Crystal	Space group	System	Functional	Remark	Result
Ta2CB	P-6m2	-	HSE	-	volume per atom 13.6 A^3/atom
Mg3Pb4S7	R-3m	+1.5% strain applied along the [0001] axis	r²SCAN	-	mean lateral strain ε_lat -0.481 %
YPt2Cu	P4/mmm	-	PET-OMat-S (machine-learned potential)	-	frequency of the lowest Γ-point optical mode (negative values denote imaginary frequencies) 103.0 cm^-1
La2H2ClI3	P3m1	with the lattice vectors of Y2H2ClI3	SCAN	-	calculated band gap 3.12 eV
MgCdZn2Se2S2	C2	-2.25% (001) biaxial strain	HISS	-	frequency of the lowest Γ-point optical mode (negative values denote imaginary frequencies) 71.07 cm^-1
BaCuP	P63/mmc	-	PET-MAD-S 1.6 (machine-learned potential)	-	volume per atom 23.3 A^3/atom
YScS2	P4/mmm	-	PET-OMAD-S (machine-learned potential)	-	bulk modulus 99 GPa
cubic MgO2	-	-1% (001) biaxial strain	DFT-LDA	-	strain energy 1.972 meV atom⁻¹; half-trace of the in-plane stress tensor (compression negative) -3.315 GPa
LaCo	R-3m	-	HSE	without LO-TO splitting	highest Γ-point phonon frequency 238 cm^-1
NbCo4Ag	F-43m	-	WC	-	density of states within about 0.2 eV of the Fermi energy 1.407 states/eV per atom; degree of spin polarisation around EF -56.96 %; maximum site-projected spin moment 0.867 μB
InGa2P2As	I-4m2	+3.6% biaxial (001) strain at constant perpendicular cell length	SCAN0	-	calculated minimum direct band gap 1.686 eV
GeSb2Se2Te2	R-3m	-1% biaxial strain in the (10-10) plane	r²SCAN	-	lattice strain perpendicular to the (10-10) planes 0.853 %
Sc6SiGeC2	Fm-3m	+1.6% (001) biaxial strain	SCAN	-	calculated band gap 0.00 eV
CuZn3Te4	P-43m	-	DFT-LDA	-	volume per atom 26.4 A^3/atom
NbNi	P4/mmm	with the lattice vectors of VNi	DFT-LDA	without LO-TO splitting	highest Γ-point phonon frequency 359 cm^-1
BaCaCu4Si4N2	Cmmm	-	PET-OMAD-S (machine-learned potential)	-	formation energy from the elements -0.52 eV/atom